We ran r2SCAN+D3(BJ) on a two-dimensional crystal of Mo₃S₃SeTe₂ (#8) (2-layer) and found that its calculated band gap is 0.52 eV.

We ran hybrid DFT (HSE06) on In₃ScCa₂O₈ (#8) and found that its calculated band gap is 3.98 eV.

We ran hybrid DFT (HSE06) on Pt₃Ge₂Si₂(001) surface (#12) (14.9 Å thick) and found that its calculated band gap is 0.00 eV.

When CsPO₂H₂(100) surface (#62) (12.7 Å thick) is calculated with hybrid DFT (HSE06), the calculated band gap is 5.99 eV.

We ran HSEsol on Ti₂Se₃(010) surface (#11) (5.3 Å thick) and found that its calculated band gap is 0.58 eV.

When the (010) surface of Ge5S2Se2Te (Cm) (3.9 Å film) is calculated with DFT (PBEsol), the calculated band gap is 0.92 eV.

We ran DFT (r2SCAN) on PdPt₂Fe₃ (#10) and found that its calculated band gap is 0.00 eV.

When ZnHgMgS₃(010) surface (#44) (8.0 Å thick) is calculated with SG4, the calculated band gap is 1.60 eV.

When FeTa₃ (#223) is calculated with HISS, the calculated band gap is 0.00 eV.

When CsCl-type ZnSc(110) surface (4.7 Å thick) is calculated with DFT (PBEsol), the calculated band gap is 0.00 eV.

When NiNbTa (#69) is calculated with hybrid DFT (HSE06), the calculated band gap is 0.00 eV.

We ran hybrid DFT (HSE06) on Se(010) surface (#63) (7.8 Å thick) and found that its calculated band gap is 0.00 eV. In experiments on bulk Se (phase not stated), the band gap is 1.86 eV (single crystal, indirect).

We ran HISS+SOC on the (010) surface of CsNa2H2F (Immm) (4.6 Å film) and found that its calculated band gap is 4.52 eV.

We ran DFT (r2SCAN) on the (001) surface of Ti3CuAl2 (P2/m) (6.8 Å film) and found that its calculated band gap is 0.00 eV.

When NpSi(001) surface (#63) (6.8 Å thick) is calculated with hybrid DFT (HSE06), the calculated band gap is 0.00 eV.

We ran DFT (PBEsol) on ordered NbMo₀.₅W₀.₅O₅ (#115) and found that its calculated band gap is 0.00 eV.

When ordered Hf₀.₅Zr₀.₅Sn₃S₈ (#8) is calculated with r2SCAN+D3(BJ), the calculated band gap is 1.44 eV.

We ran DFT (PBEsol) on CrRuP₂ (#26) and found that its calculated band gap is 0.00 eV.

We ran rev-vdW-DF2 on Al₄Sc₅La(101) surface (#123) (13.2 Å thick) and found that its calculated band gap is 0.00 eV.

When a (110) film of Sc2NiAl (about 9 Å thick, with Ga for the outermost Al) is calculated with DFT (r2SCAN), the calculated band gap is 0.00 eV.

We ran vdW-DF3-opt2 on a two-dimensional crystal of TaHfSe (#129) (3-layer) and found that its calculated band gap is 0.00 eV.

When Mo₃Ti(010) surface (#65) (11.2 Å thick) is calculated with DFT (PBEsol), the calculated band gap is 0.00 eV.

When Sr2PtAuAl12 (I4/mmm) is calculated with HSEsol+SOC, the calculated band gap is 0.00 eV.

When Fe2P-type Pt₂Ge is calculated with hybrid DFT (HSE06), the calculated band gap is 0.00 eV.

We ran PBEsol+DMFT on the (11-20) surface of Fe5Co (P-3m1) (4.0 Å film) and found that its calculated band gap is 0.00 eV.

When NiTa₂Zr₄Ge₂ (#38) is calculated with DFT (PBEsol), the calculated band gap is 0.00 eV.

We ran hybrid DFT (HSE06) on In₂Se(101̄1) surface (#164) (8.9 Å thick) and found that its calculated band gap is 0.00 eV.

When Hg₃Ni₄Ge (#69) is calculated with DFT (r2SCAN), the calculated band gap is 0.00 eV.

We ran SCAN+rVV10 on a (001) film of Li2CuSn2 (about 10 Å thick, with In for the outermost Li) and found that its calculated band gap is 0.00 eV.

We ran HISS+SOC on Sc₂Te₃(0001) surface (#167) (9.9 Å thick) and found that its calculated band gap is 1.44 eV.

We ran optB88-vdW on a two-dimensional crystal of BiHfTe (#166) (3-layer) and found that its calculated band gap is 0.00 eV.

When NiAsS(010) surface (#29) (11.2 Å thick) is calculated with hybrid DFT (HSE06), the calculated band gap is 0.00 eV.